Simulation summary

Task: estimate the BEEF-vdW result for 2H-vanadium ditelluride (remark: without LO-TO splitting).
Answer: highest phonon wavenumber at q = 0 (without LO–TO splitting) 285 cm^-1

Q: What does PET-OMat-S (machine-learned potential) give for tetragonal CoFeSi$_{2}$Sr (space group I-4m2, No. 119) (remark: without LO-TO splitting)?
A: The highest phonon wavenumber at q = 0 (without LO–TO splitting) is 406 cm^-1.

Task: estimate the HSE06 hybrid DFT result for NaZr2AsTe2 (space group R-3m) (remark: without LO-TO splitting).
Answer: highest phonon wavenumber at q = 0 (without LO–TO splitting) 255 cm^-1

Q: What does rVV10 give for trigonal MnTe$_{4}$Ti (space group P-3m1, No. 164) (at 2 GPa) (remark: without LO-TO splitting)?
A: The highest phonon wavenumber at q = 0 (without LO–TO splitting) is 272 cm^-1.

Q: What does PET-OMat-S (machine-learned potential) give for tetragonal As$_{2}$BaIr$_{2}$ (space group I4/mmm, No. 139) (remark: without LO-TO splitting)?
A: The highest phonon wavenumber at q = 0 (without LO–TO splitting) is 247 cm^-1.

Task: estimate the PET-OMat-S (machine-learned potential) result for tetragonal Cu$_{4}$Hg (space group I4/m, No. 87) (-2% uniaxial strain along [110]) (remark: without LO-TO splitting).
Answer: highest phonon wavenumber at q = 0 (without LO–TO splitting) 188 cm^-1

Task: estimate the BEEF-vdW result for monoclinic Te$_{4}$TiZr (space group P2/m, No. 10) (remark: without LO-TO splitting).
Answer: highest phonon wavenumber at q = 0 (without LO–TO splitting) 232 cm^-1

Task: estimate the HSE06+D3 result for monoclinic BrC$_{3}$N (space group P2$_{1}$/m, No. 11) (at 1 GPa) (remark: without LO-TO splitting).
Answer: highest phonon wavenumber at q = 0 (without LO–TO splitting) 2395 cm^-1